Computed values

SrPbZrTiO$_{6}$ (Pmm2, No. 25) by DFT-PBEsol (remark: without LO-TO splitting) => top optical phonon 786 cm⁻¹
Sn2GeSi5 (Cm) by MACE-MPA-0 (machine-learned potential) (remark: without LO-TO splitting) => top optical phonon 395 cm⁻¹